Q: What does Meep, on r²SCAN+rVV10 give for Hg3In6P7Se2 (Imm2)?
A: The dense-line contrast of the mask is 93.7 % and the reticle-induced offset in best focus between two pitches is 8.4 nm.

Task: estimate the Meep, on r²SCAN result for ThPt15In2Sn2 (R-3m).
Answer: dense-line contrast of the mask 95.3 % and reticle-induced offset in best focus between two pitches 5.5 nm